wolframite InTaO4, (001) surface, film 10.3 angstroms in thickness
functional: DFT-r2SCAN
electron affinity: 3.74 eV